Simulation summary

1. hexagonal delafossite AgFeO2: r²SCAN+U net moment 0.00 μB per atom
2. Gd2Ni2O5 in P4/mmm: r²SCAN+U net moment 0.00 μB per atom
3. MgMnTi2O6 in R3: r²SCAN+U net moment 0.00 μB per atom
4. β-LaSc3(BO3)4: r2SCAN net moment 0.00 μB per atom